DFT results

[HSE06+D3] Cu3TaTeSe2S in Cm, no. 8: calculated least direct gap = 2.73 eV, calculated band gap with spin-orbit coupling = 2.04 eV, density = 6.53 g/cm³, energy above competing phases = 47 meV/atom
[DFT (PBEsol)] Zr5Sn3C in P63/mcm: bulk modulus = 124 GPa
[r²SCAN+rVV10] YRu3B2 in P6/mmm, no. 191: density = 8.82 g/cm³, energy above competing phases = -1 meV/atom, cohesive energy = 6.67 eV/atom, states at Fermi level = 0.59 per eV per atom
[r²SCAN+rVV10] pyrite-type CdSe2 in Pa-3: density = 6.13 g/cm³, energy above competing phases = 21 meV/atom, cohesive energy = 2.70 eV/atom